r²SCAN+rVV10 run on ordered Mg0.5Zn0.5Se (I-42d) finished: mean on site force constant (Mg) = 102 N/m, mean on site force constant (Zn) = 98 N/m, mean on site force constant (Se) = 128 N/m
r²SCAN+U run on MnZr(BO3)2 (R-3) finished: mean on site force constant (Mn) = 119 N/m, mean on site force constant (Zr) = 337 N/m, mean on site force constant (B) = 606 N/m, mean on site force constant (O) = 321 N/m